compound  space group  theory  mixing energy relative to CsPbBr3 and CsSnBr3 in the P4/mbm structure [meV/atom]
Cs4Sn3PbBr12  I4/m  HSE06  1.773